Simulation summary

Formula	Case	Theory	Remark	Result
gas-phase reaction TiPhCl3 → TiCl3 + Ph	-	a collision-limit estimate on CCSD(T)//PBE0-D3(BJ)	not checked against measurements	log10 of the upper limit to the high-pressure-limit rate constant (s⁻¹) at 400 °C -1.8
gas-phase reaction [Sr(NEt2)2]2 → 2 Sr(NEt2)2	-	a collision-limit estimate on PBE0-D3(BJ)	not checked against measurements	log10 of the upper limit to the high-pressure-limit rate constant (s⁻¹) at 200 °C -3.0; log10 of the upper limit to the high-pressure-limit rate constant (s⁻¹) at 300 °C 1.3; log10 of the upper limit to the high-pressure-limit rate constant (s⁻¹) at 400 °C 4.2
the gas-phase reaction WOF4(NCMe) → WOF4 + MeCN	NCMe: acetonitrile	a collision-limit estimate on r²SCAN-D4//PBE0-D3(BJ)	not checked against measurements	log10 of the upper limit to the high-pressure-limit rate constant (s⁻¹) at 200 °C 9.3; log10 of the upper limit to the high-pressure-limit rate constant (s⁻¹) at 300 °C 10.7; log10 of the upper limit to the high-pressure-limit rate constant (s⁻¹) at 400 °C 11.7
the gas-phase reaction LaCp3 → LaCp2 + Cp	-	a collision-limit estimate on CCSD(T)//PBE0-D3(BJ)	not checked against measurements; a large T1 diagnostic	log10 of the upper limit to the high-pressure-limit rate constant (s⁻¹) at 200 °C -25.8; log10 of the upper limit to the high-pressure-limit rate constant (s⁻¹) at 300 °C -17.5; log10 of the upper limit to the high-pressure-limit rate constant (s⁻¹) at 400 °C -11.7
gas-phase reaction Hf(iBu)(OMe)3 → Hf(OMe)3 + iBu	-	a collision-limit estimate on CCSD(T)//PBE0-D3(BJ)	not checked against measurements	log10 of the upper limit to the high-pressure-limit rate constant (s⁻¹) at 200 °C -13.0; log10 of the upper limit to the high-pressure-limit rate constant (s⁻¹) at 300 °C -7.1; log10 of the upper limit to the high-pressure-limit rate constant (s⁻¹) at 400 °C -2.9
the gas-phase reaction [InMe2F]2 → 2 InMe2F	-	a collision-limit estimate on r²SCAN-D4//PBE0-D3(BJ)	not checked against measurements	log10 of the upper limit to the high-pressure-limit rate constant (s⁻¹) at 200 °C -2.6; log10 of the upper limit to the high-pressure-limit rate constant (s⁻¹) at 300 °C 1.2
gas-phase reaction CoCp(cod) → Co(cod) + Cp	cod: 1,5-cyclooctadiene	a collision-limit estimate on CCSD(T)//PBE0-D3(BJ)	not checked against measurements; the program warned about an electronic state	log10 of the upper limit to the high-pressure-limit rate constant (s⁻¹) at 200 °C -27.1; log10 of the upper limit to the high-pressure-limit rate constant (s⁻¹) at 300 °C -18.8; log10 of the upper limit to the high-pressure-limit rate constant (s⁻¹) at 400 °C -12.9
gas-phase reaction Ti(SiH3)(NMe2)3 → Ti(SiH3)(NMe2)2 + NMe2	-	a collision-limit estimate on r²SCAN-D4//PBE0-D3(BJ)	not checked against measurements	log10 of the upper limit to the high-pressure-limit rate constant (s⁻¹) at 200 °C -17.5
gas-phase reaction Y(OMe)3 → Y(OMe)2 + OMe	-	a collision-limit estimate on ωB97M(2)//PBE0-D3(BJ)	not checked against measurements	log10 of the upper limit to the high-pressure-limit rate constant (s⁻¹) at 200 °C -31.6; log10 of the upper limit to the high-pressure-limit rate constant (s⁻¹) at 300 °C -22.8; log10 of the upper limit to the high-pressure-limit rate constant (s⁻¹) at 400 °C -16.7
gas-phase reaction Ru(PF3)4 → Ru(PF3)3 + PF3	-	a collision-limit estimate on ωB97M-V//PBE0-D3(BJ)	not checked against measurements; a ground state's spin is unsure	log10 of the upper limit to the high-pressure-limit rate constant (s⁻¹) at 200 °C 0.1
the gas-phase reaction Ru(Me-amd)2(CO)2 → Ru(Me-amd)2(CO) + CO	Me-amd: N,N'-dimethylacetamidinato	a collision-limit estimate on ωB97M(2)//PBE0-D3(BJ)	not checked against measurements	log10 of the upper limit to the high-pressure-limit rate constant (s⁻¹) at 200 °C -1.7; log10 of the upper limit to the high-pressure-limit rate constant (s⁻¹) at 300 °C 1.8
gas-phase reaction Cr(CO)5(PH3) → Cr(CO)4(PH3) + CO	-	a collision-limit estimate on PBE0-D3(BJ)	not checked against measurements	log10 of the upper limit to the high-pressure-limit rate constant (s⁻¹) at 200 °C -2.2; log10 of the upper limit to the high-pressure-limit rate constant (s⁻¹) at 300 °C 1.4; log10 of the upper limit to the high-pressure-limit rate constant (s⁻¹) at 400 °C 4.0
gas-phase reaction Ta(SiH3)F4 → Ta(SiH3)F3 + F	-	a collision-limit estimate on ωB97M-V//PBE0-D3(BJ)	not checked against measurements	log10 of the upper limit to the high-pressure-limit rate constant (s⁻¹) at 200 °C -45.5; log10 of the upper limit to the high-pressure-limit rate constant (s⁻¹) at 300 °C -34.5; log10 of the upper limit to the high-pressure-limit rate constant (s⁻¹) at 400 °C -26.8
the gas-phase reaction Ta(CF3)Cl4 → TaCl4 + CF3	-	a collision-limit estimate on CCSD(T)//PBE0-D3(BJ)	not checked against measurements	log10 of the upper limit to the high-pressure-limit rate constant (s⁻¹) at 300 °C 0.9
gas-phase reaction Zn(Me-amd)2 → Zn(Me-amd) + Me-amd	Me-amd: N,N'-dimethylacetamidinato	a collision-limit estimate on PBE0-D3(BJ)	not checked against measurements	log10 of the upper limit to the high-pressure-limit rate constant (s⁻¹) at 200 °C -17.4; log10 of the upper limit to the high-pressure-limit rate constant (s⁻¹) at 300 °C -10.7; log10 of the upper limit to the high-pressure-limit rate constant (s⁻¹) at 400 °C -6.0
the gas-phase reaction MoCl5(NH3) → MoCl5 + NH3	-	a collision-limit estimate on CCSD(T)//PBE0-D3(BJ)	not checked against measurements	log10 of the upper limit to the high-pressure-limit rate constant (s⁻¹) at 200 °C 5.8; log10 of the upper limit to the high-pressure-limit rate constant (s⁻¹) at 300 °C 7.8; log10 of the upper limit to the high-pressure-limit rate constant (s⁻¹) at 400 °C 9.2
gas-phase reaction Mo(CO)5(PF3) → Mo(CO)4(PF3) + CO	-	a collision-limit estimate on ωB97M-V//PBE0-D3(BJ)	not checked against measurements	log10 of the upper limit to the high-pressure-limit rate constant (s⁻¹) at 200 °C 0.9; log10 of the upper limit to the high-pressure-limit rate constant (s⁻¹) at 300 °C 3.9; log10 of the upper limit to the high-pressure-limit rate constant (s⁻¹) at 400 °C 6.1
gas-phase reaction GaH2Me → GaHMe + H	-	a collision-limit estimate on ωB97M(2)//PBE0-D3(BJ)	not checked against measurements	log10 of the upper limit to the high-pressure-limit rate constant (s⁻¹) at 200 °C -20.6; log10 of the upper limit to the high-pressure-limit rate constant (s⁻¹) at 300 °C -14.1; log10 of the upper limit to the high-pressure-limit rate constant (s⁻¹) at 400 °C -9.5
gas-phase reaction InCl2(Me-amd) → InCl2 + Me-amd	Me-amd: N,N'-dimethylacetamidinato	a collision-limit estimate on PBE0-D3(BJ)	not checked against measurements	log10 of the upper limit to the high-pressure-limit rate constant (s⁻¹) at 200 °C -15.8; log10 of the upper limit to the high-pressure-limit rate constant (s⁻¹) at 300 °C -9.5; log10 of the upper limit to the high-pressure-limit rate constant (s⁻¹) at 400 °C -5.1
gas-phase reaction Cr(CO)5(NCMe) → Cr(CO)4(NCMe) + CO	NCMe: acetonitrile	a collision-limit estimate on PBE0-D3(BJ)	not checked against measurements	log10 of the upper limit to the high-pressure-limit rate constant (s⁻¹) at 200 °C 0.6; log10 of the upper limit to the high-pressure-limit rate constant (s⁻¹) at 300 °C 3.7; log10 of the upper limit to the high-pressure-limit rate constant (s⁻¹) at 400 °C 5.9
the gas-phase reaction InMe2Et → InMeEt + Me	-	a collision-limit estimate on PBE0-D3(BJ)	not checked against measurements	log10 of the upper limit to the high-pressure-limit rate constant (s⁻¹) at 400 °C -2.3
the gas-phase reaction SnCl3(NSi2H6) → SnCl3 + NSi2H6	NSi2H6: disilylamido	a collision-limit estimate on r²SCAN-D4//PBE0-D3(BJ)	not checked against measurements	log10 of the upper limit to the high-pressure-limit rate constant (s⁻¹) at 400 °C -2.6
gas-phase reaction WOCl4(NH3) → WOCl4 + NH3	-	a collision-limit estimate on ωB97M(2)//PBE0-D3(BJ)	not checked against measurements	log10 of the upper limit to the high-pressure-limit rate constant (s⁻¹) at 200 °C 6.4; log10 of the upper limit to the high-pressure-limit rate constant (s⁻¹) at 300 °C 8.2; log10 of the upper limit to the high-pressure-limit rate constant (s⁻¹) at 400 °C 9.5
gas-phase reaction TiCl3(OMe) → TiCl2(OMe) + Cl	-	a collision-limit estimate on PBE0-D3(BJ)	not checked against measurements	log10 of the upper limit to the high-pressure-limit rate constant (s⁻¹) at 200 °C -24.8; log10 of the upper limit to the high-pressure-limit rate constant (s⁻¹) at 300 °C -17.4; log10 of the upper limit to the high-pressure-limit rate constant (s⁻¹) at 400 °C -12.3